DFT results

With GFN1-xTB (tight binding), we obtain for orthorhombic ordered Hf₀.₂₅Ti₀.₇₅O₂ [C222, #21] ((001) biaxial strain, ε = -3%) (remark: doubtful) an electron effective mass of 1.12 m_0.
Calculations on trigonal Mo1 S3 Se1 W1 [P3m1, #156] (under uniaxial strain of +1.5% in the [11̄00] direction) with PBE+D3(BJ) (remark: doubtful) yield an electron effective mass of 0.70 m_0.